{"formula": "PbCd4Se5", "sg": "C2/m, monoclinic", "xc": "HSE", "calculated band gap [eV]": 0.8}
{"formula": "SnSSe", "sg": "P2/m, monoclinic", "xc": "PBE+D3(BJ)", "remark": "doubtful", "mean electron mass [m_e]": 0.41}
{"formula": "HfNb2TiSi4", "sg": "R3m", "xc": "vdW-DF-cx", "density of states within about 0.2 eV of the Fermi level [states/eV per atom]": 0.641}
{"formula": "Ge4SSe3", "sg": "Pm, monoclinic", "case": "biaxially strained by +3.6% in the (001) plane", "xc": "rev-vdW-DF2", "mean electron mass [m_e]": 0.27}
{"formula": "TaNbP2", "sg": "P3m1, trigonal", "xc": "GGA-PBE", "volume [Å³/atom]": 20}
{"formula": "Re3Te2Se2Br", "case": "freestanding sheet, biaxial strain ε∥ = +1.5%", "xc": "LDA (VWN)", "calculated band gap [eV]": 1.0}
{"formula": "ScAl2N3", "sg": "P3m1, trigonal", "case": "biaxially strained by -1% in the (0001) plane", "xc": "PBE0", "calculated smallest direct gap [eV]": 5.073}
{"formula": "CoNi4Al5", "sg": "P4/mmm, tetragonal", "case": "uniaxial strain ∥ [100]: -0.5%", "xc": "PET-MAD-S 1.6 (machine-learned potential)", "volume [Å³/atom]": 12}